Computed values

C2 Ta3 V1 [P3m1] / MS2 (remark: doubtful: it includes the strain energy of another functional's geometry) / E_form: -0.54 eV per atom
Al1 B1 N1 P1 [Pmm2] / DFT-r2SCAN / E_form: -0.39 eV per atom